First-principles data

Q: What does SevenNet-l3i5 (machine-learned potential) give for BiLa₃O₆ (space group #148)?
A: The energy of formation is -2.9 eV per atom.